Formula & Symmetry & System & Theory & Work function φ [eV] \\
\hline
Sc$_{5}$As$_{4}$Se & I4/m, No. 87 & (110) face, t$_{film}$ = 18.1 Å & LDA & 4.0 \\